DFT results

PW91 predicts that monoclinic Fe$_{3}$Co$_{3}$Pd$_{2}$Ni$_{4}$ (space group Cm) has a D(E) averaged from about 0.4 eV below to about 0.4 eV above E$_{F}$ of 1.034 states/eV per atom, a DOS spin polarization near E$_{F}$ of -65.64 % and a maximum local spin moment of 2.707 Bohr magnetons. r2SCAN+rVV10 gives orthorhombic LiInSe$_{2}$ a direction-averaged hole mass m$_{h}$ (harmonic mean) of 0.649 mₑ. LDA gives trigonal Ti$_{2}$CN (space group P$\bar{3}$m1) (+0.75% [0001] uniaxial strain) a theoretical band-gap energy of 0.00 eV. r²SCAN gives orthorhombic Al$_{4}$P$_{3}$As (space group Amm2) an enthalpy of formation of -0.71 eV/atom. r²SCAN predicts that B1 NaF (at 2 GPa) has a theoretical direct band gap of 7.579 eV. As measured, NaF (NaCl structure, Fm-3m) at ambient pressure has a band gap of 11.6 eV. rev-vdW-DF2 gives Co2PBr (space group P3m1) a magnetic moment per atom of 0.34 μ_B/atom. GGA-PBEsol predicts that tetragonal TiCo$_{4}$Al$_{8}$ (space group I4/mmm) has a D(E) averaged from about 0.4 eV below to about 0.4 eV above E$_{F}$ of 0.695 states/eV per atom. HSE06@PBE gives a sheet of GaS a theoretical band-gap energy of 3.26 eV. r2SCAN+rVV10 predicts that Se (space group P3121) (+3% biaxial strain in the (0001) plane, other dimensions held) (remark: without LO-TO splitting) has a top zone-centre optical mode of 239 cm^-1. As measured, unstrained Se (trigonal, P3121) has a highest zone-centre phonon of 237 cm⁻¹ (A1 Raman). GGA-PBE predicts that monoclinic Cd$_{4}$SnSiO$_{8}$ (space group P2/m) has a theoretical band-gap energy of 0.57 eV. GGA-PBEsol predicts that rhombohedral In$_{3}$GaAs$_{4}$ (space group R3m) ((0001) plane strained biaxially by +1.6%, remaining dimensions unchanged) has a minimum optical phonon frequency ω$_{min}$ at the Γ point (imaginary modes negative) of 36.16 cm^-1. r²SCAN predicts that TiV2NbO8 (space group C2/m) has a magnetic moment per atom of 0.25 μ_B/atom. vdW-DF predicts that trigonal MgZrCSe (space group P3m1) has an electron effective mass of 1.18 mₑ. GGA-PBE gives a free-standing 2D crystal of SnO (strained +3% along both in-plane axes) an ionisation energy of 5.17 eV. LDA gives rhombohedral Li$_{2}$CdSnPb$_{2}$ (space group R3m) (remark: doubtful: it includes the strain energy of another functional's geometry) an enthalpy of formation of -0.18 eV/atom. SevenNet-0+D3(BJ) (machine-learned potential) gives monoclinic Ca$_{2}$HfSnO$_{6}$ (space group C2/m) a modulus of rigidity (Hill average) of 75.85 GPa, an E$_{Hill}$ of 195.8 GPa, a ν (Hill average) of 0.290, a v$_{L}$ (polycrystal) of 6.461 km/s, a shear sound speed (polycrystalline) of 3.511 km/s and a Debye temperature from elastic constants of 498.8 K.